First-principles data

crystal & functional & E_form [eV per atom] \\
\hline
Cu3Au-type Ag3Au & DFT-PBE & -0.05 \\